Simulation summary

According to r2SCAN meta-GGA, orthorhombic Ti-Pb compound Ti₅Pb (space group Cmmm) (+1% biaxial strain in the (001) plane, other dimensions held) has a mean nearest-neighbour distance of 2.864 angstrom, a minimum distance from Ti to its nearest neighbors of 2.851 angstrom and a first-shell Ti bond distance (max.) of 3.132 angstrom.
According to r2SCAN meta-GGA, σ-Ta2Al (space group P42/mnm) (+3.6% biaxial strain in the (110) plane, other dimensions held) has a mean nearest-neighbour distance of 2.726 angstrom, a minimum distance from Ta to its nearest neighbors of 2.672 angstrom and a first-shell Ta bond distance (max.) of 3.444 angstrom.